Calculated properties

## K2GeSe2S (C2/m, No. 12)
HSE results
calculated smallest valence-to-conduction band separation at the same k-point: 2.83 eV
calculated E_gap with SO coupling: 2.73 eV

## C5H7N3O2S (P21/c, No. 14)
HSE results
calculated smallest valence-to-conduction band separation at the same k-point: 4.65 eV
calculated E_gap with SO coupling: 4.65 eV

## La2LiAsO6 (C2/m, No. 12)
HSE results
calculated smallest valence-to-conduction band separation at the same k-point: 5.61 eV
calculated E_gap with SO coupling: 5.37 eV

## OsRbBr6 (R-3m, No. 166)
HSE results
calculated smallest valence-to-conduction band separation at the same k-point: 1.42 eV

## ThCaTl2Se4 (P2/m, No. 10)
HSE results
calculated smallest valence-to-conduction band separation at the same k-point: 1.92 eV
calculated E_gap with SO coupling: 1.83 eV
calculated smallest direct gap including spin–orbit coupling (SOC): 1.88 eV

## LiAgTeCl6 (P-31c)
HSE results
calculated smallest valence-to-conduction band separation at the same k-point: 3.28 eV
calculated E_gap with SO coupling: 2.89 eV
calculated smallest direct gap including spin–orbit coupling (SOC): 3.07 eV

## MnAg2LiCl6 (P1, No. 1)
HSE results
calculated smallest valence-to-conduction band separation at the same k-point: 0.96 eV

## ordered Cs0.4K0.6H (C2/m, No. 12)
r2SCAN+rVV10 results
calculated smallest valence-to-conduction band separation at the same k-point: 3.24 eV